First-principles data

* Hf2SiAs3(001) surface (P-4m2): r²SCAN workfunction 5.38 eV
* LaRh5P2(110) surface (Immm): r²SCAN workfunction 3.74 eV
* TiVCu2 (P4/nmm), (110) surface: r²SCAN workfunction 4.54 eV
* Ni2Ir(001) surface (Immm): r²SCAN workfunction 4.60 eV
* Ti4InN(101) surface (C2/m): r²SCAN workfunction 3.71 eV
* MgNb2Ru3(10-12) surface (P-3m1): r²SCAN workfunction 4.52 eV
* BaAg3Zn2 (P6/mmm), (11-22) surface: r2SCAN+rVV10 workfunction 3.30 eV
* Pt3Ga(201) surface (P4/mbm): r²SCAN workfunction 5.10 eV
* MnPtZn2 (Pmmn), (012) surface: r²SCAN workfunction 4.20 eV
* Hf2Ni2Pd (P4/mbm), (201) surface, no spin: r²SCAN workfunction 3.97 eV
* TiV2C2 (Immm), (103) surface: r²SCAN workfunction 4.16 eV
* ScTi7Ta8C16(013) surface (P-1): r²SCAN workfunction 3.68 eV
* La3In4Ge(112) surface (I4/mcm): r2SCAN+rVV10 workfunction 3.77 eV
* LaSm3(20-21) surface (P6_3/mmc): r²SCAN workfunction 2.94 eV
* Ca2Rh3Si5 (Ibam), (010) surface: r²SCAN workfunction 3.94 eV
* Nb4SiTe4(130) surface (Pbam): r2SCAN+rVV10 workfunction 5.00 eV